Si, complex of a zinc substitutional and an indium substitutional, charge 0, spin 1/2, about Cs symmetry, nucleus: Zn with 3 Si at 2.32 to 2.38 Å and 1 In at 2.89 Å, part of the defect, 2.38 Å from the atom with the most spin by PBEsol on HSE06 geometries (remark: the cell is far too small for this state) -> zinc-67 nuclear quadrupole coupling constant (NQCC) 56.4 MHz, ∫(ρ↑ − ρ↓) dV over the atom's Voronoi cell 0.056 electrons
(110)-oriented rock-salt MgO/BeO superlattice, 2 and 1 cation planes in turn, stress-free, space group P21/m, pseudocubic axes a ≤ b, single domain at 0 K and fixed strain by DFT (LDA) (remark: not checked against measurements; r2SCAN+rVV10 misses the rise in permittivity seen in real (Be,Mg)O films) -> lowest principal static k-value 7.60, middle eigenvalue of the static dielectric tensor 8.30, maximum principal static relative permittivity 11.1
HCl-adsorbed bixbyite Y2O3(111) (9.3 HCl/nm², initially bare), surface unit cell of 1.94 nm² by r²SCAN+rVV10 (remark: a rebuilt layer, which a real surface needn't reach; from a provisional projection) -> bond-averaged Cl-Y ICOHP for added Cl atoms with Y coordination number 2 -2.83 eV, mean ICOBI per Cl–Y bond, added Cl with 2 Y neighbors 0.42
clean (010) surface of orthorhombic NiSi (Pnma, b < a and b < c), reaction aniline → NHPh* + H* (by N-H scission), 1.13 nm² surface unit cell by RPBE//r²SCAN+rVV10 (remark: not checked against measurements; the slab has a lower form) -> ΔE_rxn (separated reactants → adsorbed products) 0.46 eV
Si3Ge (space group P-4m2) in which Al replaces 2.08% of the Ge atoms (2.5×10²⁰ cm⁻³), non-SOC calculation, ordered alloy host at its undoped r2SCAN lattice constants, periodic neutral impurity array by DFT (r2SCAN) (remark: not checked against measurements) -> energy of the conduction valley at 0.33 of the way from Γ to Z relative to the band edge (undoped host) 0.189 eV, change on doping in the energy of the conduction valley at 0.33 of the way from Γ to Z relative to the band edge -0.011 eV
Ir(C2H4)2 on Ir(211) by rev-vdW-DF2 -> shortest bond between an Ir atom of the adsorbate and an Ir atom of the surface 2.62 Å, d(C_ads–Ir_surf), shortest 2.10 Å, d(H_ads–Ir_surf), shortest 1.91 Å, d(C–H) in the adsorbate 1.19 Å, longest Ir-C bond length in the adsorbate 2.18 Å, maximum C–C bond distance in the adsorbate 1.50 Å
bare RuAl (110) substrate, C atom (in C5MoO5; bonded to O and Mo, and to 2 Ru and Al of the surface) of reacted Mo(CO)6 (split into C5MoO5 (on Al and Ru) and CO (on Al and Ru)), surface concentration Γ = 1.00 nm⁻² by PBEsol ΔSCF on r²SCAN+rVV10 geometries (remark: its lab check passed, but had no case like this; other products may be lower) -> C 1s binding energy (referenced to the Fermi level, calibrated to one measured line) 285.24 eV
single gas-phase pair of neutral Cr and Sr atoms, energetically most favorable electronic state identified by scalar-relativistic r²SCAN -> energy spacing of the two most stable electronic configurations identified at an interatomic distance of 1.1 Å 0.05 eV, energy spacing of the two most stable electronic configurations identified at an interatomic distance of 1.2 Å 0.14 eV, energy spacing of the two most stable electronic configurations identified at an interatomic distance of 1.3 Å 0.46 eV, energy spacing of the two most stable electronic configurations identified at an interatomic distance of 1.4 Å 0.65 eV, energy spacing of the two most stable electronic configurations identified at an interatomic distance of 1.5 Å 0.63 eV, energy spacing of the two most stable electronic configurations identified at an interatomic distance of 1.6 Å 0.26 eV
BN (F-43m), O on N's site, charge +1, no free-carrier scattering by HSE06 (partly with r²SCAN force constants) + T-matrix and Boltzmann transport (remark: the same calculation in r2SCAN missed its lab check on dopants that give free carriers; the defect's scattering is probably a little low) -> lattice thermal conductivity κ_L (300 K, 1e17 defects/cm³) 905 W/m-K, lattice thermal conductivity at 300 K for a defect concentration of 1 × 10¹⁸ cm⁻³ 902 W/m-K, κ_ph (T = 300 K, n_def = 1 × 10¹⁹ cm⁻³) 878 W/m-K, k_ph (300 K, defect conc. 1e20 cm⁻³) 729 W/m-K, lattice thermal conductivity (LTC) with 1 × 10^21 defects/cm^3 at T = 300 K 431 W/m-K
CHC* → CH* + C* on Si-terminated IrSi(011) (b < a < c setting) by rev-vdW-DF2 (remark: the barrier may be too low, as DFT didn't follow the whole path) -> length of the breaking C-C bond at the TS 2.64 Å, magnitude of the imaginary frequency at the transition state in the rigid-slab approximation 217 1/cm, net Bader charge of the adsorbate at the transition state -1.15 e, ZPE correction to the forward barrier -0.10 eV
P6_3mc AlN, (0001)-oriented film, +1% biaxial strain by r²SCAN+rVV10 -> density 3.235 g/cc, effective polar phonon frequency (⊥ c) 663 1/cm, effective frequency of polar phonons polarized along c 611 1/cm
the gas-phase ion-pair formation e⁻ + dmp → (CH3)2NCH2CHCH2⁺ + H⁻ + e⁻, parent molecule: 3-dimethylaminopropyl radical by B2GP-PLYP-D3(BJ)//ωB97X-D3(BJ) (remark: not checked against measurements) -> thermochemical threshold E_th(0 K) 8.49 eV
amorphous In-Zn mixed oxide with a molar In-to-Zn ratio of 2:1, In atom (neighbours O at 2.01, 2.06, 2.12, 2.25 and 2.29 Å; nearest metal Zn at 3.02 Å; 2.56 Å from the defect) at interstitial H (charge +1; as a hydroxyl; nearest metals Zn at 2.3 Å, In at 2.6 Å, In at 2.7 Å, In at 2.8 Å and In at 2.8 Å) by r²SCAN ΔSCF (remark: not checked against measurements; a learned potential made the glass; without the cell's charged background, about 0.2 eV higher per unit of positive charge) -> ΔE_B(In 3d) with respect to the pristine-film In average -0.01 eV
H-doped InGaZnO4 (R3m, 6.25% of O sites substituted, 3.1×10²¹ cm⁻³), crystal with Ga and Zn in separate layers, periodic array of neutral dopants, site beside 1 Ga and 3 Zn, at the undoped r2SCAN lattice, no spin-orbit coupling by HSE06 on r²SCAN geometries (remark: not checked against measurements) -> change in VBM energy due to doping, with the host atom cores as reference -0.251 eV, VBM spectral weight 53 %, H character of the VBM 0.0 %, doping-induced conduction band edge shift (aligned at the host cores) 0.097 eV, Bloch spectral weight of the CB edge 86 %, H character at the bottom of the conduction band 4.0 %
gaseous GaMe2(AsH3), name: (arsine)dimethylgallium by ωB97M-V//ωB97X-D3(BJ) -> Ga 4p character of the vertically ionized orbital 44 %, Ga 4s character of the vertically ionized orbital 20 %, C 2p character of the vertically ionized orbital 12 %, H 1s character of the vertically ionized orbital 10 %, proportion of the orbital vacated on vertical ionisation lying outside the occupied shells of the free atoms 8 %, rms radius of the hole orbital for vertical ionization 2.0 Å
*CH3C(O)O + *O → *CH2C(O)O + *OH on Ni(111) by harmonic transition-state theory on optB88-vdW//rev-vdW-DF2 (remark: the same calculation in rev-vdW-DF2 missed its lab check on barriers; the barrier may be too low, as DFT didn't follow the whole path) -> log10(k_f/s⁻¹) at 200 °C, per site at unit coverages -3.4, log10(k_f/s⁻¹) at 300 °C, per site at unit coverages -0.7, log10(k_f/s⁻¹) at 400 °C, per site at unit coverages 1.2, 300 °C reverse rate constant per site at unit coverages, log10(k/s⁻¹) 7.7